First-principles data

[DFT (r2SCAN)] Cr₂Zr (101) surface in I4₁/amd, #141, top layer 3 Cr, then Zr and, on the other side, top layer Zr, then Cr: average surface energy = 2.03 J/m^2, average isotropic surface stress (positive = tensile) = 0.0 N/m
[DFT (r2SCAN)] Al₈NbHf₃ (101̄1) surface in R3m, #160, top layer Al, then Hf, 3 Al, Hf, Al and Nb and, on the other side, top layer Hf, then 3 Al and Nb: average surface energy = 1.68 J/m^2, average isotropic surface stress (positive = tensile) = 2.5 N/m
[r2SCAN+rVV10] Pa₃Sb₄ (110) surface in I4̄3d, #220, top layer Pa, then Sb and, on the other side, top layer Sb, then Pa: average surface energy = 1.27 J/m^2, average isotropic surface stress (positive = tensile) = 0.3 N/m
[DFT (r2SCAN)] TiBi₃O₇ (111) surface in C222₁, #20, top layer O, then O and Bi₂O and, on the other side, top layer Ti, then O: average surface energy = 0.52 J/m^2, average isotropic surface stress (positive = tensile) = 0.4 N/m
[r2SCAN+rVV10] SnZnCu₂TeSe₃ (110) surface in Cm, #8, top layer half a layer of Zn, then Se and, on the other side, top layer half a layer of Zn, then Te: average surface energy = 0.61 J/m^2, average isotropic surface stress (positive = tensile) = 0.0 N/m
[DFT (r2SCAN)] Ir₈Ca₄As₇ (101̄) surface in P2₁/m, #11, top layer half a layer of As, then As, Ir, Ca, Ir, Ir, 2 As, Ir, Ir, Ca, Ir, As, 2 As and Ca and, on the other side, top layer half a layer of As, then CaIr: average surface energy = 1.05 J/m^2, average isotropic surface stress (positive = tensile) = 0.2 N/m
[DFT (r2SCAN)] Zr5AgSn3 in P63/mcm, (10-11) surface, ending in Ag over Zr and, on the other side, ending in Zr over Sn: average surface energy = 1.57 J/m^2, average isotropic surface stress (positive = tensile) = 2.7 N/m
[DFT (r2SCAN)] Ti₂CuO₅ (100) surface in C2/c, #15, top layer CuO, then O and, on the other side, top layer O, then Ti: average surface energy = 0.76 J/m^2, average isotropic surface stress (positive = tensile) = 0.6 N/m
[DFT (r2SCAN)] ordered GaAs₀.₂₅P₀.₇₅ (110) surface in P4̄3m, #215, top layer Ga₂P₂, then Ga₂AsP and, on the other side, top layer Ga₂AsP, then Ga₂P₂: average surface energy = 0.85 J/m^2, depth of empty surface states below the conduction band minimum = 0.33 eV, average isotropic surface stress (positive = tensile) = 0.6 N/m
[DFT (r2SCAN)] V₂TiC (001) surface in Cmcm, #63, top layer half a layer of V, then V and, on the other side, top layer half a layer of V, then TiC: average surface energy = 3.04 J/m^2, average isotropic surface stress (positive = tensile) = 3.7 N/m
[r2SCAN+rVV10] AgLaSb₂ (001) surface in P4/nmm, #129, top layer 2 Sb, then La and, on the other side, top layer La, then Sb: average surface energy = 1.26 J/m^2, average isotropic surface stress (positive = tensile) = -0.2 N/m
[DFT (r2SCAN)] strontium-intercalated graphite (SrC₆), (0001) face, top layer Sr, then 6 C and, on the other side, top layer 6 C, then Sr: average surface energy = 0.35 J/m^2, average isotropic surface stress (positive = tensile) = 1.9 N/m
[DFT (r2SCAN)] MnMoNb₆ (101) surface in I4/mmm, #139, top layer Nb, then Nb and Mn and, on the other side, top layer Nb, then Mo: average surface energy = 2.59 J/m^2, average isotropic surface stress (positive = tensile) = 1.8 N/m
[DFT (r2SCAN)] Al₂PtHf₆ (112̄0) surface in P6̄2m, #189, top layer 2 Hf, then Hf and, on the other side, top layer Hf, then PtAl₂: average surface energy = 2.12 J/m^2, average isotropic surface stress (positive = tensile) = 2.2 N/m
[DFT (r2SCAN)] half-Heusler IrTiSb (111) surface, top layer Sb, then Ir and, on the other side, top layer Ti, then Ir: average surface energy = 1.77 J/m^2, average isotropic surface stress (positive = tensile) = 0.4 N/m
[DFT (r2SCAN)] Na₃YC₃O₉ (010) surface in Ama2, #40, top layer 2 O, then 2 O and 2 O and, on the other side, top layer O, then O and NaCO: average surface energy = 0.63 J/m^2, occupied surface-state energy relative to the VBM = 0.76 eV, depth of empty surface states below the conduction band minimum = 0.84 eV, average isotropic surface stress (positive = tensile) = 0.6 N/m
[DFT (r2SCAN)] GaCrCo₂ (111) surface in Fm3̄m, #225, top layer Cr, then Co and, on the other side, top layer Co, then Ga: average surface energy = 2.52 J/m^2, average isotropic surface stress (positive = tensile) = -1.3 N/m
[DFT (r2SCAN)] Mn4CoAl5 in P4/mmm, (001) surface, ending in Al over Mn, Al and Co and, on the other side, ending in Mn over Al, Mn, Al, Mn, Al and Co: average surface energy = 1.94 J/m^2, average isotropic surface stress (positive = tensile) = 0.4 N/m
[DFT (r2SCAN)] MoSnO₄ (101) surface in I4₁md, #109, top layer half a layer of O, then SnO₂, O and Mo and, on the other side, top layer half a layer of O, then Sn: average surface energy = 0.88 J/m^2, average isotropic surface stress (positive = tensile) = 0.1 N/m
[DFT (r2SCAN)] Be₂ZnTe₃ (101) surface in Cc, #9, top layer Te, then ZnBe₂Te: average surface energy = 0.39 J/m^2, depth of empty surface states below the conduction band minimum = 0.27 eV, average isotropic surface stress (positive = tensile) = 0.3 N/m
[DFT (r2SCAN)] Mg₂Sc₃ (001) surface in P4/mmm, #123, top layer Mg, then Sc, Mg, Sc, Mg, Sc and Mg and, on the other side, top layer Sc, then Sc and Sc: average surface energy = 1.02 J/m^2, average isotropic surface stress (positive = tensile) = 1.6 N/m
[DFT (r2SCAN)] Nd2Pt2O7 in Fd-3m, (331) surface, ending in O over O and Nd3PtO4 and, on the other side, ending in 2 O over O: average surface energy = 1.52 J/m^2, average isotropic surface stress (positive = tensile) = 1.2 N/m
[DFT (r2SCAN)] HfCoGa in P-62m, (11-20) surface, ending in half a plane of Ga over 2 Hf and, on the other side, ending in half a plane of Ga over 2 Ga: average surface energy = 2.23 J/m^2, average isotropic surface stress (positive = tensile) = 1.6 N/m
[DFT (r2SCAN)] Ru₂FeTa (111) surface in Fm3̄m, #225, top layer Fe, then Ru and, on the other side, top layer Ru, then Ta: average surface energy = 3.07 J/m^2, average isotropic surface stress (positive = tensile) = 2.1 N/m